Computed values

Within r2SCAN+rVV10, the etch step (*Si)3SiF + H(g) → (*Si)2SiHF + *Si• (H• breaking the Si-Si back bond) on (111) surface of silicon with one F atop every top-layer Si atom (surface unit cell of 1.15 nm²) (remark: this method missed its lab check on barriers; its electronic state is in doubt; semilocal DFT tends to lower or remove radicals' barriers; the saddle may be that of another motion) is found to have a reverse barrier of 0.93 eV.